DFT results

B2 RhIn was studied in r2SCAN, where its mean Bader basin volume (Rh) equals 18.0 Å³ and its mean Bader basin volume (In) equals 14.9 Å³.
Within r2SCAN, Sr2Mg3Al (space group R-3m) is found to have a mean Bader basin volume (Sr) of 23.3 Å³, a mean Bader basin volume (Mg) of 25.8 Å³ and a mean Bader basin volume (Al) of 50.3 Å³.
monoclinic Ra₄AsBr₄ (space group C2/m, No. 12) was studied in r²SCAN+rVV10, where its mean Bader basin volume (Ra) equals 35.5 Å³, its mean Bader basin volume (As) equals 49.2 Å³ and its mean Bader basin volume (Br) equals 45.3 Å³.
Within r2SCAN, Ca5P3 (space group P63/mcm) is found to have a mean Bader basin volume (Ca) of 15.2 Å³ and a mean Bader basin volume (P) of 38.2 Å³.
monoclinic C₄H₁₀Hg₂O₆P₂ (space group P2₁/c, No. 14) was studied in r²SCAN+rVV10, where its mean Bader basin volume (Hg) equals 24.0 Å³, its mean Bader basin volume (H) equals 5.5 Å³, its mean Bader basin volume (C) equals 9.2 Å³, its mean Bader basin volume (P) equals 3.5 Å³ and its mean Bader basin volume (O) equals 16.5 Å³.
Within r²SCAN+rVV10, Rb2Pu2HfSe6 (space group C2/m) is found to have a mean Bader basin volume (Rb) of 29.2 Å³, a mean Bader basin volume (Pu) of 21.6 Å³, a mean Bader basin volume (Hf) of 13.5 Å³ and a mean Bader basin volume (Se) of 37.4 Å³.
Within r²SCAN+rVV10, C8H14O10S2 (space group P21) is found to have a mean Bader basin volume (C) of 7.4 Å³, a mean Bader basin volume (H) of 5.3 Å³, a mean Bader basin volume (O) of 16.2 Å³ and a mean Bader basin volume (S) of 5.6 Å³.
Within r²SCAN+rVV10, rhombohedral KCmSe₂ (space group R-3m, No. 166) is found to have a mean Bader basin volume (K) of 21.4 Å³, a mean Bader basin volume (Cm) of 20.7 Å³ and a mean Bader basin volume (Se) of 38.4 Å³.
hexagonal Sr₂Ca₃Sb₃ (space group P6₃/mcm, No. 193) was studied in r²SCAN+rVV10, where its mean Bader basin volume (Sr) equals 20.3 Å³, its mean Bader basin volume (Ca) equals 19.3 Å³ and its mean Bader basin volume (Sb) equals 54.8 Å³.
Within r²SCAN+rVV10, tetragonal Si₂H₂S₃ (space group P-42₁c, No. 114) is found to have a mean Bader basin volume (Si) of 5.8 Å³, a mean Bader basin volume (H) of 11.2 Å³ and a mean Bader basin volume (S) of 31.3 Å³.
Within r2SCAN, ErHSe (space group P-6m2) is found to have a mean Bader basin volume (Er) of 14.2 Å³, a mean Bader basin volume (H) of 7.2 Å³ and a mean Bader basin volume (Se) of 26.5 Å³.
monoclinic Ba₅Ni₂ (space group C2/c, No. 15) was studied in r2SCAN, where its mean Bader basin volume (Ba) equals 41.3 Å³ and its mean Bader basin volume (Ni) equals 40.5 Å³.